Computed values

SOGGA gives Ba₄Mo₂S₇O (space group C2/m, #12) (remark: doubtful: it includes the strain energy of another functional's geometry) an energy of mixing from Ba2MoO4 and Ba2MoS4 in the I4/mmm structure of -8.483 meV/atom.
HSE06 predicts that Ba₄Mo₂SO₇ (space group C2/m, #12) (remark: doubtful: it includes the strain energy of another functional's geometry) has an energy of mixing from Ba2MoO4 and Ba2MoS4 in the I4/mmm structure of 125.3 meV/atom.